Simulation summary

formula  method  remark  result
the reaction Ir(CH3C(O)CHC(CH2)O)(CO)2* → Ir(CO)2* + CH3C(O)CHC(CH2)O* on Al/Ir-terminated IrAl(110)  harmonic transition-state theory on RPBE//rev-vdW-DF2  -  log10 of the rate constant of the forward reaction in s⁻¹ at 200 °C 5.8; log10 of the rate constant of the forward reaction in s⁻¹ at 300 °C 7.3; log10 of the rate constant of the forward reaction in s⁻¹ at 400 °C 8.3; log10 of the reverse rate constant in s⁻¹ at 300 °C, per site at unit coverages 0.5
CH2CHCHCH2(ads) → CH2CHCHCH(ads) + H(ads) on Al-terminated θ-phase CuAl2(001)  harmonic transition-state theory on rev-vdW-DF2  this method missed its lab check on barriers  log10 of the rate constant of the forward reaction in s⁻¹ at 200 °C -3.0; log10 of the rate constant of the forward reaction in s⁻¹ at 300 °C -0.1; log10 of the rate constant of the forward reaction in s⁻¹ at 400 °C 1.9; log10 of the reverse rate constant in s⁻¹ at 300 °C, per site at unit coverages 2.5; log10 of the reactive sticking probability at 300 °C -3.0